{"compound": "Ga2O3 with an amorphous structure", "system": "O atom (bonded to 3 Ga; 3.18 Å from the defect) at an O vacancy (charge 0; the missing O was bonded to 3 Ga; nearest metals Ga at 1.5 Å, Ga at 1.6 Å, Ga at 2.1 Å, Ga at 3.2 Å and Ga at 3.4 Å)", "method": "r²SCAN", "remark": "such values missed their lab check; a learned potential made the glass", "quadrupole coupling C_Q of ¹⁷O [MHz]": 6.78, "field-gradient asymmetry η": 0.02}
{"compound": "trigonal Pd2Al3", "space_group": "P-3m1", "system": "rearranged defect that replaces one Al with C", "method": "r2SCAN + defect scattering theory", "remark": "not checked against measurements; less reliable, as a host atom has left its site", "residual resistivity in the dilute limit (averaged over directions) [μΩ cm per at.%]": 40.8, "residual resistivity in the dilute limit (along a) [μΩ cm per at.%]": 32.7, "residual resistivity in the dilute limit (along c) [μΩ cm per at.%]": 57.0}
{"compound": "intermediate of the gas-phase reaction HfCl4 + Si(OH)3(Si(OH)3) → Hf(Si(OH)3)Cl3 + SiCl(OH)3", "system": "singlet, whose only reacting bonds are the old Si-Si and the new Si-Cl, off the path; second reactant: a molecular model of an oxygen vacancy, which is an Si-Si bond; surface modeled: silica", "method": "PW6B95-D3(BJ)//ωB97X-D3(BJ)", "remark": "not checked against measurements", "enthalpy at 298 K relative to the separated reactants [kJ/mol]": -104.3}
{"compound": "reaction Si2H6* + Cl* → SiH3SiH2* + HCl* on Si-terminated MnP-type RhSi(011) (axes b < a < c) precovered with 8.8 Cl per nm²", "system": "lateral cell area: 1.58 nm²", "method": "r2SCAN+rVV10//rev-vdW-DF2", "remark": "the same calculation in rev-vdW-DF2 missed its lab check on clean surfaces' barriers; an adsorbed state may be short-lived; DFT didn't follow the whole path", "reverse activation barrier from the separately adsorbed products [eV]": 1.14}
{"compound": "α-alumina", "space_group": "R-3c", "system": "F-Ga pair (FO–GaAl), charge 0, spin 1/2, about C1 symmetry, nucleus: O with 3 Al at 1.82 to 1.92 Å and 1 Ga at 1.94 Å, 1.94 Å from the atom with the most spin", "method": "r2SCAN on HSE06 geometries", "remark": "this charge is never the stable one", "quadrupole coupling eQVzz/h of ¹⁷O [MHz]": 1.98, "net spin on the atom (in its Voronoi cell) [electrons]": 0.095}
{"compound": "tetragonal polymorph of ZrO2 (P42/nmc) with tin replacing 6.25% of the host cations", "system": "in-plane lattice fixed to the polar phase's (111) plane at -2% biaxial strain, most stable orientation of this phase, one Zr30Sn2O64 special quasirandom structure", "method": "LDA", "remark": "the same calculation in r2SCAN+rVV10 missed its lab check", "energy relative to the polar Pca21 film [meV per formula unit]": -10.8}
{"compound": "H/Nb(110) with 26.1 H atoms nm⁻² adsorbed on the originally clean surface", "system": "A = 0.92 nm² per surface cell", "method": "r2SCAN+rVV10", "remark": "this method missed its lab check on level shifts", "work function [eV]": 4.40, "change in work function from the unmodified surface [eV]": -0.29}
{"compound": "V_N + H near the Al2SiO5/GaN(0001) interface", "system": "1.5 Å from the Al2SiO5/Ga-face GaN(0001) interface (interface 1), on the GaN side", "method": "HISS", "remark": "one site in one model; shallow levels aren't counted; the passivant doesn't stay bonded at the defect; includes a wider rearrangement of the stack; its depth differs with its charge", "stable charge with the Fermi level at the VBM of GaN [e]": 4, "stable charge with the Fermi level at the CBM of GaN [e]": 0.00}